| compound | symmetry | case | theory | remark | formation energy [eV] |
|---|---|---|---|---|---|
| YSc₃In₃N₇ | Cm, No. 8 | neutral yttrium antisite on the scandium site (site 2 of 3), 42-atom simulation cell, with respect to the elemental phases | HSE06 | doubtful: it includes the strain energy of another functional's geometry | 0.40 |
| ordered GaTe₀.₁₂₅Se₀.₆₂₅S₀.₂₅ | P3m1, No. 156 | neutral missing sulfur atom (site 2 of 2), 48-atom simulation cell, with respect to the elemental phases | rVV10 | - | 3.15 |
| VCo₇ | Fm3̄m, No. 225 | neutral vanadium antisite on the cobalt site (next to 12 Co), 32-site supercell, μ_Co at the Co-rich limit | PBEsol | doubtful | -0.99 |
| Mg₃Pd | P6₃cm, No. 185 | neutral missing palladium atom, 24-site supercell, μ_Mg at the Mg-rich limit | MS-B86bl | doubtful: it includes the strain energy of another functional's geometry | 0.66 |
| ordered YIr₂Ge₀.₅Si₁.₅ | P4̄m2, No. 115 | neutral silicon self-interstitial, 30-atom simulation cell, with respect to the elemental phases | PET-MAD-S 1.6 (machine-learned potential) | - | 2.03 |
| La₅B₂N₄O₂ | P1̄, No. 2 | neutral missing oxygen atom, 26-atom simulation cell, with respect to the elemental phases | LDA | doubtful: it includes the strain energy of another functional's geometry | 6.52 |
| Mg₂PdGa₈ | P4/mmm, No. 123 | neutral missing magnesium atom, 33-atom simulation cell, with respect to the elemental phases | r2SCAN | - | 0.27 |
| Y₈GaTe₄S₃ | R3̄m, No. 166 | neutral nitrogen interstitial, 32-atom simulation cell, with respect to the elemental phases | r²SCAN+SOC | doubtful: it includes the strain energy of another functional's geometry | -1.06 |
| Sr₂OsO₆ | P3̄, No. 147 | neutral missing oxygen atom, 27-atom simulation cell, with respect to the elemental phases | MACE-MPA-0 (machine-learned potential) | - | 1.10 |
| ordered Rb₀.₅K₁.₅AuP | Pm, No. 6 | neutral gold antisite on the rubidium site, 32-atom simulation cell, with respect to the elemental phases | r2SCAN | - | 0.59 |
| AlAsSe3 | C2/m | neutral Al vacancy, 30-atom cell, from the pure elements | LDA | doubtful: it includes the strain energy of another functional's geometry | 3.21 |
| SrCaZn2As3 | P-1 | neutral Ca vacancy, 28-atom cell, from the pure elements | r2SCAN | - | 4.01 |
| RuCoCu₂Al₆ | P3m1, No. 156 | neutral aluminum antisite on the ruthenium site, 40-atom simulation cell, with respect to the elemental phases | PBEsol | - | 1.54 |
| ZrSn3S7Se | P3m1 | neutral S interstitial, 36-atom cell, from the pure elements | rVV10 | - | 1.05 |
| Ca₅MgS₆ | C2/m, No. 12 | neutral lithium interstitial, 36-atom simulation cell, with respect to the elemental phases | r²SCAN+D3(BJ) | doubtful: it includes the strain energy of another functional's geometry | 1.08 |
| Y3Sc2AlN6 | C2/m | neutral Y vacancy (site 1 of 2), 36-atom cell, from the pure elements | r2SCAN | - | 8.26 |
| ordered SnS₁.₂Se₀.₈ | P3̄m1, No. 164 | neutral sulfur self-interstitial, 45-atom simulation cell, with respect to the elemental phases | HSE06+D3(BJ) | doubtful: it includes the strain energy of another functional's geometry | 0.71 |
| WTiSn2S8 | C2/m | neutral S interstitial, 24-atom cell, from the pure elements | r2SCAN | doubtful: the cell's symmetry or starting geometry may have kept it from a lower structure | 2.68 |
| ordered Ta₀.₂₅Nb₀.₇₅As₀.₁₂₅P₀.₈₇₅ | Pm, No. 6 | neutral missing niobium atom (site 6 of 6), 32-atom simulation cell, with respect to the elemental phases | PET-MAD-S 1.6+D3(BJ) (machine-learned potential) | - | 3.55 |
| ScNi₂Au | P4/mmm, No. 123 | neutral scandium antisite on the nickel site, 32-atom simulation cell, with respect to the elemental phases | PBEsol | - | 1.18 |
| Pt₃Te₈ | R3̄, No. 148 | neutral missing tellurium atom (2-fold site), 33-site supercell, μ_Te at the Te-rich limit | r²SCAN+D3(BJ) | doubtful: it includes the strain energy of another functional's geometry | 1.27 |
| ordered Ge₀.₅Si₀.₅O₂ | P4̄2₁m, No. 113 | neutral missing silicon atom, 24-atom simulation cell, with respect to the elemental phases | PBEsol+D3 | doubtful: it includes the strain energy of another functional's geometry | 14.69 |
| Ba6Pt2Au | P-31m | neutral Pt vacancy, 27-atom cell, from the pure elements | r2SCAN | doubtful | 2.13 |
| Ti₂CoCu | P4mm, No. 99 | neutral missing titanium atom (site 3 of 6), 48-atom simulation cell, with respect to the elemental phases | PET-OMat-S (machine-learned potential) | - | 2.87 |